## GeSe2 (I-42d, no. 122)
DFT-PBEsol results
volume per atom: 27 Å^3/atom

## Mo2VTiO6 (R3, no. 146), +2% uniaxial strain along [0001]
hybrid DFT (HSE06) results
remark: doubtful
magnetic moment: 0.1 Bohr magnetons per atom

## GaAl4P2As3 (R3m), +5.4% shear strain between [11-20] and [0001]
DFT (r2SCAN) results
electron band mass: 0.35 m₀

## Cs2TaI6 (P-3m1)
DFT (r2SCAN) results
density: 5.071 g/cm3
average nearest-neighbor distance: 3.075 Å
a-axis length: 8.150 Å
c lattice constant: 6.877 Å
I-site bond distance averaged over the first neighbor shell: 2.794 Å

## Zn3Cd3Se5Te (P3m1, no. 156)
hybrid DFT (HSE06) results
theoretical E_gap: 1.4 eV

## InLiKAs (R3m, no. 160)
MACE-MPA-0 (machine-learned potential) results
ΔE_f: -0.4 eV atom⁻¹

## Ag5S2Cl (C2/m)
hybrid DFT (HSE06) results
theoretical E_gap: 1.9 eV

## SnBa (Cmcm, no. 63)
TPSS results
theoretical E_gap: 0.0 eV

## ZnAu6Sc (Cm, no. 8)
hybrid DFT (HSE06) results
remark: doubtful: it includes the strain energy of another functional's geometry
ΔE_f: -0.3 eV atom⁻¹

## Al3B5N6Sb2 (Pm, no. 6)
r2SCAN+rVV10 results
a-axis length: 5.022 Å
b lattice parameter: 6.200 Å
c lattice constant: 6.755 Å
density: 3.652 g/cm3
average nearest-neighbor distance: 1.579 Å
conventional unit cell angle β: 90.98 degrees

## AuCu2Sn4 (R-3m)
PET-OMat-S (machine-learned potential) results
volume per atom: 22 Å^3/atom

## Ta6ZrHfGe4 (Amm2, no. 38)
PET-OMat-S (machine-learned potential) results
ΔE_f: -0.4 eV atom⁻¹

## PbPt6Ta (Amm2, no. 38)
EAM (force field) results
remark: doubtful: it relaxed to a cell whose proportions differ from the given one's by over 8%
volume per atom: 18 Å^3/atom

## C10H16N2Se2 (P-1, no. 2), at 1 GPa
r2SCAN+D3(BJ) results
remark: doubtful
electron band mass: 2.33 m₀

## PdCo2Ni (P3m1, no. 156)
PET-OMat-S (machine-learned potential) results
volume per atom: 12 Å^3/atom

## cadmoselite (CdSe), +6.75% shear strain between [11-20] and [0001]
PBE0-1/3 results
theoretical E_gap: 2.6 eV
observed: unstrained CdSe (wurtzite, P63mc): band gap = 1.75 eV (298 K)

## Ba2RuHgN (P4/mmm)
hybrid DFT (HSE06) results
electronic density of states near the Fermi level (within about 0.2 eV): 0.486 states/eV per atom

## Fe3Co3Pt2 (P4mm)
EAM (force field) results
remark: doubtful: it relaxed to a cell whose proportions differ from the given one's by over 8%; without LO-TO splitting
highest phonon wavenumber at q = 0 (without LO–TO splitting): 291 cm^-1

## RuCrMo2N4 (P3m1, no. 156), P3m1 order with 9% unlike pairs
hybrid DFT (HSE06) results
electronic density of states near the Fermi level (within about 0.4 eV): 0.453 states/eV per atom

## MnLi2Cl4 (I-4, no. 82)
SCAN results
remark: doubtful: it includes the strain energy of another functional's geometry
ΔE_f: -1.8 eV atom⁻¹

## SnHgK2S2Te2 (Fmm2, no. 42)
DFT-PBEsol results
theoretical E_gap: 0.0 eV

## beta-MoGe2 (I4/mmm, no. 139), +3% uniaxial strain along [100], other dimensions held
DFT (r2SCAN) results
average nearest-neighbor distance: 2.672 Å
shortest bond length from Mo to its first coordination sphere: 2.725 Å
maximum first-shell bond length around molybdenum: 2.773 Å

## ZnNa2SiSe4 (I-4, no. 82), at 2 GPa
DFT (r2SCAN) results
theoretical E_gap: 2.9 eV

## Mg2Zn2Se3Te (C2)
PET-OMAD-S (machine-learned potential) results
remark: without LO-TO splitting
highest phonon wavenumber at q = 0 (without LO–TO splitting): 283 cm^-1